First-principles data

[PET-OMat-S (machine-learned potential)] Al2BP2As in I-4m2, no. 119, under uniaxial strain of +1% in the [100] direction: volume per atom = 18.5 Å³/atom